NiTiB$_2$O$_6$ (No. 148)
functional: r2SCAN+U
ΔE$_f$: -2.58 eV/atom

AuLiI$_2$ (No. 93)
functional: r2SCAN+rVV10
ΔE$_f$: -0.65 eV/atom

V$_2$Rb$_7$Cl$_{11}$ (No. 12)
functional: r2SCAN+U
ΔE$_f$: -2.02 eV/atom

Co3GeSi2 (Pnma)
functional: r2SCAN meta-GGA
ΔE$_f$: -0.30 eV/atom

AlAgSiO$_4$ (No. 166)
functional: r2SCAN+rVV10
ΔE$_f$: -2.48 eV/atom

SbO$_2$F (No. 14)
functional: GGA-PBEsol
ΔE$_f$: -1.59 eV/atom

AcLiS$_2$ (No. 19)
functional: r2SCAN meta-GGA
ΔE$_f$: -2.06 eV/atom

ThCeN$_3$ (No. 12)
functional: GGA-PBEsol
ΔE$_f$: -1.41 eV/atom

CsAlF4 (I41/a)
functional: GGA-PBE
ΔE$_f$: -3.33 eV/atom

NaLiCrO4 (Cmcm)
functional: r2SCAN meta-GGA
ΔE$_f$: -2.09 eV/atom

Be$_3$Pt$_2$La (No. 191)
functional: r2SCAN meta-GGA
ΔE$_f$: -0.64 eV/atom

Ni2AsO6 (P312)
functional: r2SCAN+U
ΔE$_f$: -1.01 eV/atom

Cd$_3$Tl$_2$Te$_4$ (No. 134)
functional: GGA-PBEsol
ΔE$_f$: -0.25 eV/atom

NbTl$_3$Te$_4$ (No. 121)
functional: r2SCAN+rVV10
ΔE$_f$: -0.26 eV/atom

ScCs$_3$Cl$_6$ (No. 225)
functional: GGA-PBE
ΔE$_f$: -2.12 eV/atom

YAcS3 (Pnma)
functional: r2SCAN+rVV10
ΔE$_f$: -2.50 eV/atom

Cr$_2$CaAs$_2$ (No. 139)
functional: r2SCAN meta-GGA
ΔE$_f$: -0.65 eV/atom

PbS (No. 146)
functional: r2SCAN+rVV10
ΔE$_f$: -0.50 eV/atom
observed: PbS (cubic, Fm-3m): formation enthalpy = -98.3 kJ/mol (298 K)

ordered BiSe$_{0.5}$S$_{0.5}$ (No. 156)
functional: r2SCAN+rVV10
ΔE$_f$: -0.35 eV/atom

BiPbLi$_7$ (No. 156), no spin
functional: r2SCAN meta-GGA
ΔE$_f$: -0.47 eV/atom

CsS$_3$ (No. 2)
functional: r2SCAN+rVV10
ΔE$_f$: -0.69 eV/atom

W$_3$P (No. 121)
functional: GGA-PBE
ΔE$_f$: -0.13 eV/atom

K$_2$S (No. 225)
functional: HSEsol
ΔE$_f$: -1.17 eV/atom
observed: formation enthalpy = -88 kcal/mol (298 K)

Be$_3$N$_2$ (No. 160)
functional: r2SCAN+rVV10
ΔE$_f$: -1.21 eV/atom
observed: Be3N2 (Ia-3): formation enthalpy = -133.4 kcal/mol (298.15 K)

AlMgKP$_2$ (No. 119)
functional: LAK
ΔE$_f$: -0.76 eV/atom

Pt$_2$KS$_3$ (No. 166)
functional: HSEsol
ΔE$_f$: -0.84 eV/atom

MnAgCl$_3$ (No. 155)
functional: r2SCAN+rVV10
ΔE$_f$: -1.25 eV/atom

La$_2$O$_2$Se (No. 164)
functional: r2SCAN meta-GGA
ΔE$_f$: -3.40 eV/atom

Ag$_3$CsTe$_2$ (No. 2), no spin
functional: r2SCAN+rVV10
ΔE$_f$: -0.48 eV/atom

InLu$_2$H (No. 119)
functional: GGA-PBE
ΔE$_f$: -0.49 eV/atom

NiZrB$_2$ (No. 62)
functional: r2SCAN meta-GGA
ΔE$_f$: -0.76 eV/atom

Fe$_2$NiF$_7$ (No. 5)
functional: r2SCAN+U
ΔE$_f$: -2.44 eV/atom